First-principles data

Compound, Space group, Functional, Calculated band gap [eV]
lithium chromium bromide Li5CrBr8, "Cmmm, #65", HSE06, 3.19
C8H12N2O2, "P21/c, #14", HSE06, 3.40
thallium indium gallium bromide Tl2InGaBr4, "P2/m, #10", HSE06, 1.85
strontium bismuth oxide Sr4Bi2O, "I4/mmm, #139", r2SCAN+rVV10, 1.22
SrTe3, P4/mmm, HSE06, 0.00
NaNbAs2O7, "P1, #1", HSE06, 4.39
barium indium tungsten oxide Ba2InWO6, "I4/mmm, #139", HSE06, 1.51
Cs2RbK(TeO3)2, "P-3m1, #164", HSE06, 4.67
Na2VPN4, I-4, r2SCAN, 2.18
calcium bismuth nickel oxide Ca2BiNiO6, "P21/m, #11", HSE06, 0.31
potassium protactinium bromide KPaBr5, "C2/c, #15", HSE06, 3.23
CaMnInBr5, C2/c, HSE06, 4.09